Within DFT-r2SCAN, cubic TiVZn4 (F-43m, no. 216) (remark: not the ground state) is found to have a mean atomic volume of 14.4 Å³/atom.